Computed values

Q: What does AFQMC on cohesion (against r²SCAN) give for BaGeTeO6 in P312, trigonal?
A: The AFQMC correction to E_coh is -0.02 eV/atom.

Task: estimate the AFQMC on cohesion (against r²SCAN) result for CaBe2B2O6 in P1.
Answer: AFQMC correction to E_coh -0.10 eV/atom

Task: estimate the AFQMC on cohesion (against r²SCAN) result for BeBCN3 in P21/m.
Answer: AFQMC correction to E_coh -0.08 eV/atom

Task: estimate the AFQMC on cohesion (against r²SCAN) result for Sr2OI2 in Ibam.
Answer: AFQMC correction to E_coh 0.02 eV/atom

Task: estimate the AFQMC on cohesion (against r²SCAN) result for CsRbO in P2/m, monoclinic.
Answer: AFQMC correction to E_coh 0.01 eV/atom

Q: What does AFQMC on cohesion (against r²SCAN) give for CuPN2 in I-42d, tetragonal?
A: The AFQMC correction to E_coh is 0.02 eV/atom.

Task: estimate the AFQMC on cohesion (against r²SCAN) result for zinc-blende CdSe in F-43m.
Answer: AFQMC correction to E_coh 0.03 eV/atom

Q: What does AFQMC on cohesion (against r²SCAN) give for PbMg(CO3)2 in R-3, rhombohedral?
A: The AFQMC correction to E_coh is -0.03 eV/atom.